First-principles data

At the r2SCAN on r2SCAN+rVV10 geometries level, a surface N atom (bonded to H and Si, and to 2 B of the adsorbate; donating an H bond to N; level with the adsorbate-free surface's top heavy atom) beside the adsorbed product of the step N-H* + B2H6 → N-B2H5* + H2 on β-Si3N4(0001) (6.0 NH2/nm², 6.0 NH/nm²) (coverage 0.67 per nm²) (remark: the product may have lower forms) shows a Bader charge of N (ground state) of -2.06 e and a Bader charge of N (with the core hole, counting its charge) of -1.65 e. At the r²SCAN level, P on N's site in wurtzite AlN in P63mc (charge 0, atom: N with 4 Al at 1.90 to 1.91 Å, 4.9 Å from the defect) shows a Bader charge of N (ground state) of -2.41 e and a change in the Bader charge of N (from the perfect crystal) of -0.01 e.